Calculated properties

tetragonal ScHf₂Zr₅ in I4/mmm / r²SCAN / ⟨q_Bader⟩(Sc): 1.18 e / ⟨q_Bader⟩(Hf): -0.74 e / ⟨q_Bader⟩(Zr): 0.06 e
monoclinic FeAu₂InO₆ in C2/c / r2SCAN+U / ⟨q_Bader⟩(Fe): 1.94 e / ⟨q_Bader⟩(Au): 1.21 e / ⟨q_Bader⟩(In): 1.98 e / ⟨q_Bader⟩(O): -1.06 e
ZnGaAlTe2Se2 in C2 / r2SCAN+rVV10 / ⟨q_Bader⟩(Zn): 0.70 e / ⟨q_Bader⟩(Ga): 0.88 e / ⟨q_Bader⟩(Al): 2.11 e / ⟨q_Bader⟩(Te): -0.80 e / ⟨q_Bader⟩(Se): -1.04 e
monoclinic NiInGa₄ in P2₁/m / r²SCAN / ⟨q_Bader⟩(Ni): -0.60 e / ⟨q_Bader⟩(In): 0.38 e / ⟨q_Bader⟩(Ga): 0.06 e
monoclinic C₇H₂F₄N₂O in P2₁/c / r2SCAN+rVV10 / ⟨q_Bader⟩(C): 0.79 e / ⟨q_Bader⟩(H): 0.54 e / ⟨q_Bader⟩(O): -1.28 e / ⟨q_Bader⟩(N): -1.33 e / ⟨q_Bader⟩(F): -0.67 e
tetragonal MgPd₆Pt₂ in P4₂/mnm / r²SCAN / ⟨q_Bader⟩(Mg): 1.64 e / ⟨q_Bader⟩(Pd): -0.11 e / ⟨q_Bader⟩(Pt): -0.49 e
hexagonal ordered SrZnSn₀.₅Si₀.₅ in P6̄m2 / r²SCAN / ⟨q_Bader⟩(Sr): 1.40 e / ⟨q_Bader⟩(Zn): -0.23 e / ⟨q_Bader⟩(Sn): -1.08 e / ⟨q_Bader⟩(Si): -1.27 e
monoclinic FeSO₄·4H₂O in P2₁/c / r2SCAN+U+rVV10 / ⟨q_Bader⟩(Fe): 1.57 e / ⟨q_Bader⟩(H): 0.64 e / ⟨q_Bader⟩(S): 4.07 e / ⟨q_Bader⟩(O): -1.34 e
NiPd3Se4 in P42/m / r²SCAN / ⟨q_Bader⟩(Ni): 0.43 e / ⟨q_Bader⟩(Pd): 0.20 e / ⟨q_Bader⟩(Se): -0.26 e
rhombohedral K₄La₃BiO₈ in R3̄m / r²SCAN / ⟨q_Bader⟩(K): 0.81 e / ⟨q_Bader⟩(La): 2.04 e / ⟨q_Bader⟩(Bi): 1.75 e / ⟨q_Bader⟩(O): -1.39 e
SrPt2Bi2 in P4/nmm / r2SCAN+rVV10 / ⟨q_Bader⟩(Sr): 1.46 e / ⟨q_Bader⟩(Pt): -1.04 e / ⟨q_Bader⟩(Bi): 0.32 e
orthorhombic InSn₂Se₃ in Immm / r2SCAN+rVV10 / ⟨q_Bader⟩(In): 0.86 e / ⟨q_Bader⟩(Sn): 0.92 e / ⟨q_Bader⟩(Se): -0.90 e
triclinic C₁₄H₁₂BrN₅O₂ in P1̄ / r2SCAN+rVV10 / ⟨q_Bader⟩(C): 0.48 e / ⟨q_Bader⟩(H): 0.24 e / ⟨q_Bader⟩(O): -1.23 e / ⟨q_Bader⟩(N): -1.27 e / ⟨q_Bader⟩(Br): -0.75 e
orthorhombic Sc₃Mg₂Rh in Cmmm / r²SCAN / ⟨q_Bader⟩(Sc): 1.23 e / ⟨q_Bader⟩(Mg): -0.14 e / ⟨q_Bader⟩(Rh): -3.41 e
BaMg9Zn3 in C2/m / r²SCAN / ⟨q_Bader⟩(Ba): 0.93 e / ⟨q_Bader⟩(Mg): 0.87 e / ⟨q_Bader⟩(Zn): -2.72 e
rhombohedral Ba₃MnPuS₆ in R3̄c / r2SCAN+rVV10 / ⟨q_Bader⟩(Ba): 1.48 e / ⟨q_Bader⟩(Mn): 1.28 e / ⟨q_Bader⟩(Pu): 1.89 e / ⟨q_Bader⟩(S): -1.27 e
TlPbI3 in Cmcm / r2SCAN+rVV10 / ⟨q_Bader⟩(Tl): 0.63 e / ⟨q_Bader⟩(Pb): 1.01 e / ⟨q_Bader⟩(I): -0.55 e
tetragonal YZnPO in P4/nmm / r²SCAN / ⟨q_Bader⟩(Y): 2.16 e / ⟨q_Bader⟩(Zn): 0.59 e / ⟨q_Bader⟩(P): -1.33 e / ⟨q_Bader⟩(O): -1.42 e
cubic CuBeCr₄S₈ in F4̄3m / r²SCAN / ⟨q_Bader⟩(Cu): 0.63 e / ⟨q_Bader⟩(Be): 1.67 e / ⟨q_Bader⟩(Cr): 1.41 e / ⟨q_Bader⟩(S): -0.99 e
monoclinic Ho₂Cr₂C₃ in C2/m / r²SCAN / ⟨q_Bader⟩(Ho): 1.64 e / ⟨q_Bader⟩(Cr): 0.98 e / ⟨q_Bader⟩(C): -1.74 e
trigonal CsMnIO₆ in P312 / r²SCAN / ⟨q_Bader⟩(Cs): 0.93 e / ⟨q_Bader⟩(Mn): 1.98 e / ⟨q_Bader⟩(I): 3.58 e / ⟨q_Bader⟩(O): -1.08 e
Cu2NiO3 in Pmmn / r2SCAN+U / ⟨q_Bader⟩(Cu): 1.13 e / ⟨q_Bader⟩(Ni): 1.31 e / ⟨q_Bader⟩(O): -1.19 e
tetragonal CsOsRhP₂ in I4̄m2 / r²SCAN / ⟨q_Bader⟩(Cs): 0.76 e / ⟨q_Bader⟩(Os): -0.05 e / ⟨q_Bader⟩(Rh): -0.15 e / ⟨q_Bader⟩(P): -0.28 e
monoclinic Tc₂Br₃F₃ in P2/c / r2SCAN+rVV10 / ⟨q_Bader⟩(Tc): 1.45 e / ⟨q_Bader⟩(Br): -0.31 e / ⟨q_Bader⟩(F): -0.65 e
orthorhombic Y₄CoSn₈ in Pmm2 / r²SCAN / ⟨q_Bader⟩(Y): 1.58 e / ⟨q_Bader⟩(Co): -0.65 e / ⟨q_Bader⟩(Sn): -0.71 e
monoclinic Ra₂Ca(BO₃)₂ in C2/m / r²SCAN / ⟨q_Bader⟩(Ra): 1.64 e / ⟨q_Bader⟩(Ca): 1.61 e / ⟨q_Bader⟩(B): 2.39 e / ⟨q_Bader⟩(O): -1.61 e
monoclinic RbS₂AtO₈ in C2/m / r²SCAN / ⟨q_Bader⟩(Rb): 0.92 e / ⟨q_Bader⟩(S): 4.01 e / ⟨q_Bader⟩(At): 1.86 e / ⟨q_Bader⟩(O): -1.35 e
triclinic RbGdP₂S₆ in P1̄ / r2SCAN+rVV10 / ⟨q_Bader⟩(Rb): 0.83 e / ⟨q_Bader⟩(Gd): 1.97 e / ⟨q_Bader⟩(P): 1.36 e / ⟨q_Bader⟩(S): -0.92 e
HgIn8 in I4/mmm / r²SCAN / ⟨q_Bader⟩(Hg): -0.44 e / ⟨q_Bader⟩(In): 0.05 e
tetragonal Sr₂MnO₃Br in P4/nmm / r2SCAN+U+rVV10 / ⟨q_Bader⟩(Sr): 1.57 e / ⟨q_Bader⟩(Mn): 1.73 e / ⟨q_Bader⟩(O): -1.37 e / ⟨q_Bader⟩(Br): -0.78 e
hexagonal rubidium calcium carbonate fluoride (RbCa(CO₃)F) in P6̄2m / r²SCAN / ⟨q_Bader⟩(Rb): 0.89 e / ⟨q_Bader⟩(Ca): 1.65 e / ⟨q_Bader⟩(C): 2.34 e / ⟨q_Bader⟩(O): -1.34 e / ⟨q_Bader⟩(F): -0.85 e
Sc3Mn2RuGe3 in Amm2 / r²SCAN / ⟨q_Bader⟩(Sc): 1.55 e / ⟨q_Bader⟩(Mn): 0.27 e / ⟨q_Bader⟩(Ru): -0.99 e / ⟨q_Bader⟩(Ge): -1.40 e